{"compound": "U2AsN2 (11-20)", "space_group": "P-3m1, No. 164", "system": "3.8 Å film", "method": "DFT-LDA", "electronic density of states near the Fermi level (within about 0.2 eV) [states/eV per atom]": 2.546, "degree of spin polarisation around EF [%]": 88.61, "maximum atom-resolved spin moment [μB]": 1.039}
{"compound": "ScNbSi", "space_group": "I4/mmm", "system": "neutral Nb vacancy, 30-atom cell, from the pure elements", "method": "PET-OMAD-S (machine-learned potential)", "formation energy [eV]": 1.92}
{"compound": "CuCoAs", "space_group": "P4/nmm, No. 129", "system": "point defect Co_{Cu}^×, 24-atom cell, from the pure elements", "method": "PET-OMat-S (machine-learned potential)", "formation energy [eV]": 0.11}
{"compound": "CsRb3Cd2Sn2Te8", "space_group": "P222, No. 16", "method": "DFT-LDA", "calculated band gap Eg [eV]": 0.85}
{"compound": "IrPt3", "space_group": "Pm-3m, No. 221", "method": "WC", "electronic density of states near the Fermi level (within about 0.4 eV) [states/eV per atom]": 1.428}
{"compound": "KAgZrF6", "space_group": "P312, No. 149", "system": "point defect Ag_{i}^×, 27-atom cell", "method": "rMS-RPBEl", "total spin magnetic moment of the cell [μB]": 1, "maximum atom-resolved spin moment [μB]": 0.190}
{"compound": "MgScAu2Si2 (11-20)", "space_group": "P-6m2, No. 187", "system": "4.2 Å film", "method": "r2SCAN meta-GGA", "workfunction [eV]": 4.34}
{"compound": "CdAl4As2P2S", "space_group": "Pm", "method": "PET-OMAD-S (machine-learned potential)", "isotropic shear modulus μ (Hill approximation) [GPa]": 34.08, "VRH-averaged elastic modulus E [GPa]": 88.32, "maximum zone-centre vibrational frequency of the computational cell [cm-1]": 455.4, "enthalpy of mixing ΔH_mix from the R3m end members CdAl4P4S and CdAl4As4S [meV per atom]": 3.385, "ν_VRH": 0.296, "polycrystalline longitudinal elastic wave velocity vl [km s⁻¹]": 5.806}
{"compound": "Rh2ZnSn4", "space_group": "R-3m", "method": "r2SCAN meta-GGA", "heat of formation [eV per atom]": -0.32}
{"compound": "FeMoO4Cl", "space_group": "P4/nmm, No. 129", "method": "PBEsol+DMFT", "remark": "not the ground state", "largest persistent d-electron local moment in the paramagnet [μB]": 4.640, "largest instantaneous d-electron local moment [μB]": 4.676}
{"compound": "NaCd2InS4", "space_group": "Cm", "method": "vdW-DF-cx", "heat of formation [eV per atom]": -0.81}
{"compound": "SrNiF4 (010)", "space_group": "Cmc2_1, No. 36", "system": "7.2 Å film", "method": "r2SCAN+rVV10", "remark": "not the ground state; doubtful: it includes the strain energy of another functional's geometry", "E_surf [J m⁻²]": 0.53}